According to AM05, the (110) BiNbTe4 surface [Imma] (t_film = 11.4 Å) (remark: doubtful: it includes the strain energy of another functional's geometry) has a surface energy σ of 0.2 J m⁻².

According to MACE-MPA-0 (machine-learned potential), the (100) surface of tetragonal Li<sub>2</sub>CN<sub>2</sub> [I4/mmm, #139] (film thickness 3.7 Å) has a surface energy σ of 0.5 J m⁻².

At the PBEsol level, the (100) surface of orthorhombic Al<sub>3</sub>PSb<sub>2</sub> [Imm2, #44] (film thickness 8.4 Å) shows a surface energy σ of 0.7 J m⁻².

According to PBE, the (0001) surface of hcp K (film thickness 7.8 Å) has a surface energy σ of 0.1 J m⁻². In the lab, K (bcc, Im-3m) shows a mean surface energy of 0.149 J/m².